According to DFT (r2SCAN), Cu on Ti's site in amorphous TiN (mean over sites) (remark: not checked against measurements; a learned potential made the glass; only 2 sites gave a value; sites were chosen for an easy hop of the host's atom) has an Eb(solute–V_Ti), neighbouring pair, positive for attraction of -0.01 eV.